Computed values

When a B atom (bonded to 3 Br, and to O of the surface) of intact adsorbed BBr3 on α-cristobalite SiO2(101) with 4.9 single silanols per nm² (coverage 0.61 per nm²) is calculated with r2SCAN ΔSCF on r2SCAN+rVV10 geometries (remark: its lab check passed, but had no case like this), the BE(B 1s) relative to E_vac of the surface prior to adsorption (single-line experimental calibration) is 198.45 eV.

When a B atom (bonded to 3 Cl, and to 3 Ru of the surface) of intact adsorbed BCl3 on bare Ru(0001) slab (areal coverage of 0.99 per square nanometer) is calculated with RPBE ΔSCF on r2SCAN+rVV10 geometries (remark: its lab check passed, but had no case like this; at best metastable, as a reacted form is lower), the boron 1s electron binding energy below the Fermi level after calibration against a single experimental peak is 192.00 eV.

We ran PBEsol ΔSCF on r2SCAN+rVV10 geometries on a B atom (in BCl2; bonded to 2 Cl, and to Ir of the surface) of reacted BCl3 (split into BCl2 (on Ir) and Cl (on Ir)) on bare Ir(111) slab (areal coverage of 0.98 per square nanometer) (remark: its lab check passed, but had no case like this; other products may be lower) and found that its boron 1s electron binding energy below the Fermi level after calibration against a single experimental peak is 190.72 eV.

We ran HSE06 ΔSCF on r2SCAN+rVV10 geometries on a B atom (in a molecule with no bond to the surface; bonded to 4 H and B; one of 2 alike) of intact adsorbed B2H6 on pristine surface of amorphous InGaZnO4 (areal coverage of 0.86 per square nanometer) (remark: its lab check passed, but had no case like this; one small patch, and a learned potential made the glass; at best metastable, as a reacted form is lower) and found that its BE(B 1s) relative to E_vac of the surface prior to adsorption (single-line experimental calibration) is 196.42 eV.

When a B atom (in B2H6; bonded to 4 H, and to Zr of the surface) of reacted B2H6 (rearranged) on clean monoclinic ZrO2(-111) surface (areal coverage of 0.75 per square nanometer) is calculated with HSE06 ΔSCF on r2SCAN+rVV10 geometries (remark: its lab check passed, but had no case like this; other products may be lower), the BE(B 1s) relative to E_vac of the surface prior to adsorption (single-line experimental calibration) is 193.29 eV.

When a B atom (bonded to 3 H, and to 2 Si of the surface) of intact adsorbed BH3 on bare Si(100) p(2×2) surface with tilted dimers (areal coverage of 0.85 per square nanometer) is calculated with r2SCAN ΔSCF on r2SCAN+rVV10 geometries (remark: its lab check passed, but had no case like this; partly dissociated, with a bond stretched by over 18%), the BE(B 1s) relative to E_vac of the surface prior to adsorption (single-line experimental calibration) is 193.50 eV.

We ran HSE06 ΔSCF on r2SCAN+rVV10 geometries on a B atom (bonded to 3 C, and to O of the surface) of intact adsorbed BMe3 on amorphous Al2O3 with 7.2 OH per nm² (coverage 0.90 per nm²) (remark: its lab check passed, but had no case like this; one small patch, and a learned potential made the glass; the surface is metastable, as it has a lower form) and found that its BE(B 1s) relative to E_vac of the surface prior to adsorption (single-line experimental calibration) is 193.68 eV.

We ran HSE06 ΔSCF on r2SCAN+rVV10 geometries on a B atom (bonded to 3 C, and to N of the surface) of intact adsorbed BMe3 on β-Si3N4(0001) slab terminated by 6.0 NH2 and 6.0 NH per square nanometer of surface (areal coverage of 0.67 per square nanometer) (remark: its lab check passed, but had no case like this) and found that its BE(B 1s) relative to E_vac of the surface prior to adsorption (single-line experimental calibration) is 192.05 eV.

When a B atom (bonded to 3 F, and to Si of the surface) of intact adsorbed BF3 on bare C54-phase TiSi2(001) (areal coverage of 0.64 per square nanometer) is calculated with PBEsol ΔSCF on r2SCAN+rVV10 geometries (remark: its lab check passed, but had no case like this; the thin slab distorts; the surface is metastable, as it has a lower form), the boron 1s electron binding energy below the Fermi level after calibration against a single experimental peak is 192.57 eV.